Calculated properties

crystal, space group, method, result
FeEr7I12, No. 148, r2SCAN+rVV10, conduction-band density-of-states effective mass 3.1 m0; effective density of states at the conduction band edge at 300 K 1.3e+20 cm⁻³; separation between the lowest conduction band and the next one of the same spin 0.12 eV; energy separation to the opposite-spin conduction band minimum 0.13 eV; hole effective mass m_h* 1.8 m0; density of states effective mass of holes 2.3 m0
Mn2K3Br2Cl5, No. 139, r2SCAN+U+rVV10, conduction-band density-of-states effective mass 5.4 m0; effective density of states at the conduction band edge at 300 K 3.1e+20 cm⁻³; separation between the lowest conduction band and the next one of the same spin 0.00 eV; hole effective mass m_h* 3.9 m0; density of states effective mass of holes 5.2 m0; effective density of states in the valence band at 300 K 3e+20 cm⁻³
ordered Rb0.25K0.5Na0.25Br, No. 63, r2SCAN+rVV10, conduction-band density-of-states effective mass 0.39 m0; effective density of states at the conduction band edge at 300 K 6.2e+18 cm⁻³; E_CB2 − E_CB1 0.62 eV; hole effective mass m_h* 7.7 m0; density of states effective mass of holes 8.5 m0; effective density of states in the valence band at 300 K 6.3e+20 cm⁻³
Fe(SO4)F, P-1, r2SCAN+U, conduction-band density-of-states effective mass 20 m0; effective density of states at the conduction band edge at 300 K 2.3e+21 cm⁻³; separation between the lowest conduction band and the next one of the same spin 0.00 eV; hole effective mass m_h* 4.6 m0; density of states effective mass of holes 4.5 m0; effective density of states in the valence band at 300 K 2.4e+20 cm⁻³
CrLiRbO4, No. 159, r²SCAN, conduction-band density-of-states effective mass 19 m0; effective density of states at the conduction band edge at 300 K 2e+21 cm⁻³; E_CB2 − E_CB1 0.00 eV; hole effective mass m_h* 4.3 m0; density of states effective mass of holes 7.6 m0; effective density of states in the valence band at 300 K 5.2e+20 cm⁻³
RbSrVBr6, P-31c, r2SCAN+U+rVV10, conduction-band density-of-states effective mass 3.5 m0; effective density of states at the conduction band edge at 300 K 1.7e+20 cm⁻³; separation between the lowest conduction band and the next one of the same spin 0.00 eV; energy separation to the opposite-spin conduction band minimum 1.26 eV; hole effective mass m_h* 15 m0; density of states effective mass of holes 8.9 m0
ordered TlIn0.5Al0.5F3, No. 148, r²SCAN, conduction-band density-of-states effective mass 1.9 m0; effective density of states at the conduction band edge at 300 K 6.5e+19 cm⁻³; E_CB2 − E_CB1 0.73 eV; hole effective mass m_h* 2.2 m0; density of states effective mass of holes 2.0 m0; effective density of states in the valence band at 300 K 7.2e+19 cm⁻³
C18H24N6NiS4, C2, r2SCAN+rVV10, conduction-band density-of-states effective mass 12 m0; effective density of states at the conduction band edge at 300 K 9.8e+20 cm⁻³; E_CB2 − E_CB1 0.35 eV; density of states effective mass of holes 14 m0; effective density of states in the valence band at 300 K 1.4e+21 cm⁻³; E(VB) − E(VB−1) 0.25 eV
Na3B3O5(OH)2, Pnma, r²SCAN, conduction-band density-of-states effective mass 0.58 m0; effective density of states at the conduction band edge at 300 K 1.1e+19 cm⁻³; E_CB2 − E_CB1 0.88 eV; hole effective mass m_h* 10 m0; density of states effective mass of holes 14 m0; effective density of states in the valence band at 300 K 1.3e+21 cm⁻³
In2MnNa2O6, No. 12, r2SCAN+U, conduction-band density-of-states effective mass 5.9 m0; effective density of states at the conduction band edge at 300 K 3.6e+20 cm⁻³; separation between the lowest conduction band and the next one of the same spin 0.15 eV; hole effective mass m_h* 4.4 m0; density of states effective mass of holes 5.8 m0; effective density of states in the valence band at 300 K 3.5e+20 cm⁻³
SrBiSe2F, P4/nmm, r2SCAN+rVV10, conduction-band density-of-states effective mass 0.97 m0; effective density of states at the conduction band edge at 300 K 2.4e+19 cm⁻³; E_CB2 − E_CB1 0.00 eV; hole effective mass m_h* 0.25 m0; density of states effective mass of holes 1.4 m0; effective density of states in the valence band at 300 K 3.9e+19 cm⁻³
Ga2SrP2, No. 14, r²SCAN, conduction-band density-of-states effective mass 1.0 m0; effective density of states at the conduction band edge at 300 K 2.5e+19 cm⁻³; E_CB2 − E_CB1 0.02 eV; hole effective mass m_h* 0.87 m0; density of states effective mass of holes 2.0 m0; effective density of states in the valence band at 300 K 7.2e+19 cm⁻³
gallium(III) phosphate, No. 82, r²SCAN, conduction-band density-of-states effective mass 0.55 m0; effective density of states at the conduction band edge at 300 K 1e+19 cm⁻³; E_CB2 − E_CB1 3.71 eV; hole effective mass m_h* 9.1 m0; density of states effective mass of holes 19 m0; effective density of states in the valence band at 300 K 2e+21 cm⁻³
Cd6PbO8, No. 225, r²SCAN, conduction-band density-of-states effective mass 0.18 m0; effective density of states at the conduction band edge at 300 K 1.9e+18 cm⁻³; E_CB2 − E_CB1 3.38 eV; hole effective mass m_h* 1.1 m0; density of states effective mass of holes 5.1 m0; effective density of states in the valence band at 300 K 2.9e+20 cm⁻³
Gd2O2IBr, P4mm, r2SCAN+rVV10, conduction-band density-of-states effective mass 3.4 m0; effective density of states at the conduction band edge at 300 K 1.6e+20 cm⁻³; separation between the lowest conduction band and the next one of the same spin 0.08 eV; energy separation to the opposite-spin conduction band minimum 0.10 eV; hole effective mass m_h* 0.86 m0; density of states effective mass of holes 3.2 m0
CdRb2CsH5, No. 140, r²SCAN, conduction-band density-of-states effective mass 1.1 m0; effective density of states at the conduction band edge at 300 K 3.1e+19 cm⁻³; E_CB2 − E_CB1 0.02 eV; hole effective mass m_h* 1.1 m0; density of states effective mass of holes 1.1 m0; effective density of states in the valence band at 300 K 3.1e+19 cm⁻³
CsCrOsO6, P312, r²SCAN, conduction-band density-of-states effective mass 12 m0; effective density of states at the conduction band edge at 300 K 1.1e+21 cm⁻³; separation between the lowest conduction band and the next one of the same spin 0.00 eV; hole effective mass m_h* 3.1 m0; density of states effective mass of holes 6.1 m0; effective density of states in the valence band at 300 K 3.8e+20 cm⁻³
Rb2CuBr3, Pnma, r2SCAN+rVV10, conduction-band density-of-states effective mass 0.36 m0; effective density of states at the conduction band edge at 300 K 5.4e+18 cm⁻³; E_CB2 − E_CB1 0.68 eV; hole effective mass m_h* 6.3 m0; density of states effective mass of holes 10 m0; effective density of states in the valence band at 300 K 7.9e+20 cm⁻³
ZnNiMnO(PO4)2, Pnma, r2SCAN+U, conduction-band density-of-states effective mass 2.6 m0; effective density of states at the conduction band edge at 300 K 1e+20 cm⁻³; separation between the lowest conduction band and the next one of the same spin 0.00 eV; energy separation to the opposite-spin conduction band minimum 1.19 eV; hole effective mass m_h* 7.9 m0; density of states effective mass of holes 6.0 m0
IrGaLaO6, No. 163, r²SCAN, conduction-band density-of-states effective mass 2.8 m0; effective density of states at the conduction band edge at 300 K 1.2e+20 cm⁻³; separation between the lowest conduction band and the next one of the same spin 0.00 eV; hole effective mass m_h* 2.8 m0; density of states effective mass of holes 3.7 m0; effective density of states in the valence band at 300 K 1.8e+20 cm⁻³
CuScSnSe3, Cmcm, r²SCAN, conduction-band density-of-states effective mass 1.7 m0; effective density of states at the conduction band edge at 300 K 5.5e+19 cm⁻³; E_CB2 − E_CB1 0.31 eV; hole effective mass m_h* 0.98 m0; density of states effective mass of holes 2.7 m0; effective density of states in the valence band at 300 K 1.1e+20 cm⁻³
SnHgAg2F8, No. 10, r²SCAN, conduction-band density-of-states effective mass 0.56 m0; effective density of states at the conduction band edge at 300 K 1.1e+19 cm⁻³; E_CB2 − E_CB1 2.65 eV; hole effective mass m_h* 6.6 m0; density of states effective mass of holes 12 m0; effective density of states in the valence band at 300 K 9.9e+20 cm⁻³
VTl2F4, No. 139, r2SCAN+U, conduction-band density-of-states effective mass 1.2 m0; effective density of states at the conduction band edge at 300 K 3.2e+19 cm⁻³; separation between the lowest conduction band and the next one of the same spin 0.04 eV; density of states effective mass of holes 37 m0; effective density of states in the valence band at 300 K 5.6e+21 cm⁻³; energy offset ΔE to the next same-spin valence band 0.00 eV
PdCuCl4, No. 2, r2SCAN+rVV10, conduction-band density-of-states effective mass 6.7 m0; effective density of states at the conduction band edge at 300 K 4.4e+20 cm⁻³; separation between the lowest conduction band and the next one of the same spin 0.63 eV; hole effective mass m_h* 2.7 m0; density of states effective mass of holes 3.0 m0; effective density of states in the valence band at 300 K 1.3e+20 cm⁻³